Computed values

* gaseous Ni(iPrCp)2: r2SCAN-D4//PBE0-D3(BJ) broken-symmetry singlet–triplet energy difference, E(BS singlet) − E(triplet) 33.4 kJ mol⁻¹